Simulation summary

Mg3VS4 (Cmmm)
functional: r2SCAN
computed VBM–CBM gap: 1.8 eV

monoclinic Gd2O2(SO4) (C2/c)
functional: r2SCAN
ΔE_f: -2.9 eV atom⁻¹

rhombohedral Ta8Ni3Al13 (R-3m)
functional: r2SCAN
degree of current spin polarization (negative when minority-spin dominated): 0.00 %
lowest plasma frequency ω_p along any direction: 2.38 eV
intraband plasma frequency maximised over crystal directions: 2.46 eV
bulk resistivity times mean free path, ρ_0λ: 32.4 10⁻¹⁶ Ω m²
ρλ along the best axis: 30.7 10⁻¹⁶ Ω m²
ρλ along the worst axis: 33.3 10⁻¹⁶ Ω m²

triclinic ScAs2I9 (P1)
functional: r²SCAN+rVV10
shear modulus G: 10 GPa
Young's modulus (Y): 24 GPa